First-principles data

At the r2SCAN level, YSbTe<sub>4</sub> [Pm] shows a plasma frequency along a of 5.86 eV, a plasma frequency along b of 5.73 eV, a plasma frequency along c of 0.28 eV and a difference between the highest and the lowest plasma frequency in r2SCAN of 5.71 eV.